Computed values

PBEsol (partly with r²SCAN force constants) + T-matrix and Boltzmann transport run on 4H-SiC (space group P6₃mc), point defect Ag_C, 4H polytype, hexagonal (h) C site, charge +3, no free-carrier scattering, 1e20 defects/cm³, averaged over directions (remark: the same calculation in r2SCAN missed its lab check on dopants that give free carriers; the defect's scattering is probably a little low; from a small supercell, whose images affect the defect strongly) finished: lattice contribution to the thermal conductivity at 200 K = 178 W/(m·K), lattice contribution to the thermal conductivity at 400 K = 117 W/(m·K), lattice contribution to the thermal conductivity at 600 K = 86.7 W/(m·K)